Computed values

crystal  space group  system  functional  remark  formation energy relative to that of off-center Cl on Al's site, at the 1a Al site [eV]
Cu2Al3  P-3m1  Cl at a vacancy of Cu near Cu on Al's site, replacing one 1a Al atom  RPBE  not checked against measurements  -0.29